First-principles data

compound	symmetry	system	method	a-axis length [Å]	length of lattice vector c [Å]	crystal density [g/cc]	average nearest-neighbor distance [Å]	⟨d⟩ from the Cd site to its 4 NNs [Å]
Cd2 Mg1 S2 Se1	P3m1, no. 156	2 GPa	PBE	4.150	10.20	4.280	2.524	2.568